According to r2SCAN-D4//ωB97X-D3(BJ), the gas-phase dissociative electron attachment e⁻ + SiMe2(OEt)2 → SiMe2(OEt) + OEt⁻ (remark: not checked against measurements) has an Eth (thermochemical, 0 K) of 3.32 eV.
At the transition-state theory on HSE06-D3(BJ)//r2SCAN+rVV10 level, (ethylcyclopentadienyl)(pyrrolyl)ruthenium adsorbed on amorphous Al₂O₃ with 7.2 OH/nm² (1.11 nm² surface unit cell, gas-phase pressure of 10 Pa) (remark: not checked against measurements; one patch of a glass that a learned potential made; the slab has a lower form) shows a base-10 logarithm of the equilibrium fractional coverage of the intact adsorbate at 250 °C, without reactions of 0.0.
At the LAK on r2SCAN geometries level, a Zn atom (neighbours O at 1.95, 1.98, 2.04 and 2.05 Å; nearest metal Zn at 2.91 Å; 2.74 Å from the defect) at interstitial H (charge 0; as H on metal; nearest metals Zn at 1.8 Å, Zn at 2.4 Å, Zn at 2.4 Å, Zn at 2.7 Å and Zn at 3.1 Å) in amorphous In-Ga-Zn oxide (In:Ga:Zn = 1:1:2) (remark: a learned potential made the glass; this form is never the stable one in HSE06) shows a s-orbital spin population in the atom's PAW sphere of -0.002 electrons, a p-orbital spin population in the atom's PAW sphere of -0.002 electrons and a d-projected spin population within the atomic PAW sphere of 0.001 electrons.
According to PBEsol on HSE06 geometries, the point defect Mn(Si) in diamond cubic silicon (charge +1, spin 1, about Td symmetry, nucleus: Si with 4 Si at 2.35 to 2.36 Å, 3.88 Å from the atom with the most spin, mean of 12 alike) (remark: may be spin-contaminated) has a spin density integrated over the atom's Voronoi cell of -0.009 electrons.
According to r2SCAN meta-GGA, an In atom (bonded to 5 O at 2.07 to 2.24 Å) in low-density non-crystalline InGaZnO₄ (mass density 5.24 g/cm³) (undefected host, quenched structure no. 7) (remark: such values missed their lab check, which had only other elements; a learned potential made the glass) has a ¹¹⁵In quadrupolar coupling constant C_Q of 203 MHz and a η (EFG) of 0.76.
According to rev-vdW-DF2, the reaction CHOH* → CH* + OH* on Si-terminated tetragonal WSi2(112) has a length of the breaking C-O bond in the transition state of 1.77 Å, an imaginary frequency of the transition state (magnitude, rigid slab) of 333 cm⁻¹, a net Bader charge of the adsorbate at the transition state of -1.43 e and a zero-point energy correction to the forward activation energy of -0.04 eV.
According to r2SCAN+rVV10//rev-vdW-DF2, Ir(PF₃)₂* → Ir(PF₃)* + PF₃* on Si-terminated IrSi(011) (lattice parameters b < a < c) (remark: this method puts whole depositions too far uphill) has an energy of reaction with all species adsorbed separately of 0.65 eV.
According to ωB97M-V//ωB97X-D3(BJ), the gas-phase dissociation Zr(MeCp)2⁺ → Zr(MeCp) + MeCp⁺ (remark: not checked against measurements; a ground state's spin is unsure) has an E_diss at 0 K of 7.87 eV.
According to r2SCAN+rVV10, the reaction O-H* + Hf(MeCp)2Me(OMe) → O-Hf(MeCp)2Me* + MeOH (Hf(MeCp)2Me(OMe) = methoxo(methyl)bis(methylcyclopentadienyl)hafnium) at a full inhibitor layer of butylphosphonic acid (bound by BuPO3H2 + OH* → PC4H10O3* + H2O; 3.3 per nm²) on amorphous HfO₂ with 6.7 OH/nm² (slab cell with a surface area of 1.19 nm²) (remark: not checked against measurements; a spectator ligand has slipped on or left its metal; one patch of a glass that a learned potential made) has an E(adsorbed products) − E(separated reactants) of 2.22 eV and a reaction energy between isolated reactants and isolated products of 1.87 eV.
According to scalar-relativistic PBE0, a pair of neutral H and Ar atoms in vacuum (lowest-lying state found, central collision (b = 0), energy in the centre-of-mass frame) (remark: not checked against measurements) has a minimum approach distance at an energy of 1000 eV of 0.1261 Å and a minimum approach distance at an energy of 3000 eV of 0.0591 Å.
At the CCSD(T)//ωB97X-D3(BJ) level, the gas-phase dissociative electron attachment e⁻ + RuClBr3 → RuBr3⁻ + Cl (remark: not checked against measurements; a large triples correction) shows an Eth (thermochemical, 0 K) of -1.35 eV.
At the HSE06 on r2SCAN geometries level, an O atom (bonded to 1 In, 1 Ga and 1 Zn; 3.28 Å from the defect) at an O vacancy holding one H (charge -1; as H on metal; the missing O was bonded to 1 In, 2 Ga and 1 Zn; nearest metals Ga at 1.8 Å, In at 2.0 Å, In at 2.2 Å, Zn at 2.5 Å and In at 3.2 Å) in amorphous InGaZnO_x (In/Ga/Zn molar ratio 1/2/1) (remark: such values missed their lab check; a learned potential made the glass; the structure isn't a minimum in HSE06; metals trap two of the electrons, and in HSE06 such forms are almost never as stable as charge +1) shows a ¹⁷O quadrupolar coupling constant C_Q of 5.18 MHz.
According to r2SCAN+rVV10, one NH3 molecule in Si₂₈B₆P₄O₇₅ glass (a borophosphosilicate with Si, B and P in the atomic proportions 14:3:2) (static geometry at the minimum-energy site of one simulation cell, centre 2.17 Å from the closest atom of the guest-free glass, closest contact N···B = 1.67 Å) (remark: the glass is a bond-switching model) has a 7th highest harmonic vibrational wavenumber of the guest in the rigid glass of 840 cm⁻¹, a 8th highest harmonic vibrational wavenumber of the guest in the rigid glass of 830 cm⁻¹, a 9th highest harmonic vibrational wavenumber of the guest in the rigid glass of 440 cm⁻¹, a 10th highest harmonic vibrational wavenumber of the guest in the rigid glass of 220 cm⁻¹, a 11th highest harmonic vibrational wavenumber of the guest in the rigid glass of 200 cm⁻¹ and a 12th highest harmonic vibrational wavenumber of the guest in the rigid glass of 190 cm⁻¹.
According to HSE06 (relaxed in HSE06), oxygen vacancy in amorphous In–Ga–O (In:Ga = 1:2) (average of all samples) (remark: a learned potential made the glass; not checked against measurements) has an effective long-range hopping barrier with the deepest site as energy zero, charge +2 of 1.55 eV.
At the r2SCAN+rVV10 level, Be-doped monoclinic HfO₂ (P21/c) with Be on 3.12% of cation sites and charge-compensating vacancies on 1.56% of O sites (lattice-matched to the polar phase's (111) plane under +2% biaxial strain, own minimum-energy orientation, cation disorder from a single Hf₃₁BeO₆₃ SQS) shows a mean Born charge of beryllium of 2.00 e, a mean Born charge of hafnium of 5.12 e and a mean Born charge of oxygen of -2.55 e.
According to B2GP-PLYP-D3(BJ)//ωB97X-D3(BJ), the gas-phase dissociative electron attachment e⁻ + NMe2Pr → (CH3)2NCHCH2CH3 + H⁻ (parent molecule: N,N-dimethylpropylamine) (remark: not checked against measurements) has an Eth (thermochemical, 0 K) of 3.29 eV.